{"formula": "free-standing Hf0.5Zr0.5O2 slab (parent phase: tetragonal P42/nmc, orientation: (100), cation layers: 8)", "case": "indexing cell: 3.6 × 3.6 × 5.2 Å, cation order: alternating Hf/Zr planes, HCl coverage: 1 per 37 Å² cell on each face", "xc": "one-shot HSE06 on r2SCAN+rVV10 orbitals and geometries", "remark": "not checked against measurements", "γ_surf (mean of both faces, relative to the crystal and free HCl at 0 K) [J/m^2]": 0.43, "formation energy relative to monoclinic P21/c bulk and gas-phase HCl at 0 K [meV per cation]": 249.8, "parent-crystal ΔE vs. bulk monoclinic (P21/c) [meV per cation]": 125.5}